First-principles data

[MACE-MPA-0 (machine-learned potential)] mercury copper tantalum oxide HgCuTa₂O₆ (R32): ΔEf = -2.02 eV atom⁻¹
[PBE+U] rubidium manganese vanadium oxide RbMn₂VO₇ (P2/c): net magnetic moment μ = 0.55 Bohr magnetons per atom
[GW (G0W0@PBE)] indium aluminum antimonide InAlSb₂ (P3m1): calculated Eg^dir = 0.709 eV
[PET-OMAD-S (machine-learned potential)] ZrTiSiGe (Pmmm): lowest optical phonon frequency at Γ (imaginary shown as negative) = -62.32 cm-1
[DFT-PBEsol] Mo₂SeS₃, 2D sheet: CBM depth below vacuum = 4.21 eV
[rSCAN] GeC (P6̄m2): near-Fermi-level density of states (DOS, window half-width ≈ 0.2 eV) = 0.357 states/eV per atom, Fermi-surface average of vF = 10.44 10⁵ m/s
[revPBE] W2Ti2Si3Ge (Pmm2): near-Fermi-level density of states (DOS, window half-width ≈ 0.2 eV) = 0.420 states/eV per atom
[DFT-PBE] galena (PbS) (Fm3̄m), pressurized to 2 GPa: effective mass of electrons = 0.14 m₀; vs expt.: PbS (halite, Fm-3m) at ambient pressure: electron mass 0.16 m_e (density-of-states)
[GLLB-SC] Ge₂SiP₃, 2D sheet: calculated VBM–CBM gap = 2.76 eV
[DFT-PBE] mercury gallium telluride HgGa₂Te₄ (I4̄): c33 = 39.99 GPa, c44 = 21.17 GPa, νH = 0.246, polycrystalline longitudinal sound velocity = 2.751 km s⁻¹, polycrystalline transverse sound velocity = 1.596 km s⁻¹, θD from the mean sound velocity = 163.3 K
[PBE+D3(BJ)] In₂SeS (R3m): ΔEf = -0.53 eV atom⁻¹
[PBE+U] strontium vanadium oxide Sr₃V₂O₈ (R3̄m): net magnetic moment μ = 0.00 Bohr magnetons per atom